First-principles data

Formula & System & Method & Remark & Result \\
\hline
a-HfO$_2$ (6.7 OH/nm²) & HfCl4 adsorbed on a full inhibitor layer of methanesulfonic acid (bound by MeSO3H + OH* → CH3SO3* + H2O; 4.2 per nm²), less one molecule per cell,, 1.19 nm² supercell, gas pressure 10 Pa & transition-state theory on ωB97M-V//r²SCAN+rVV10 & not checked against measurements; one patch of a glass that a learned potential made; the reference layer relaxed to a lower form; with estimated vibrations & log10 θ$_{mol}$,eq (fractional, non-reactive) at 250 °C -0.6 \\
gas-phase dissociative electron attachment e⁻ + HfMeCl3 → HfMeCl2 + Cl⁻ & - & PBE0-D3(BJ)//ωB97X-D3(BJ) & not checked against measurements & thermochemical onset at 0 K 1.84 eV \\